When the reaction 2 Ni(CH2CHCH2)Cp(g) + 2 SiHCl3(g) → Ni2Si(s) + 2 CpH(g) + SiCl2(g) + 3 C2H2(g) + 4 HCl(g) is calculated with RPBE//rev-vdW-DF2 (remark: this method missed its lab check, putting depositions too far uphill), the electronic reaction energy is 7.99 eV, the reaction free energy with each gas at 1 bar (200 °C) is 3.14 eV, the reaction free energy with each gas at 1 bar (300 °C) is 2.24 eV and the reaction free energy with each gas at 1 bar (400 °C) is 1.34 eV.
When the first intermediate in the aqueous cleavage of the Si-C bond of SiF3-CH2NH2 (a cluster model of a low-k film, as made or after a plasma) by HF2⁻ (3 further explicit waters, etchant at 1 mol/L, associative path; at this point: adduct) is calculated with ωB97M-V/SMD//B3LYP-D4, the Si-C Wiberg bond order (bond to the leaving group) is 0.72, the intrinsic atomic orbital charge on the central Si is 1.97 e and the intrinsic atomic orbital charge on the leaving C is -0.60 e.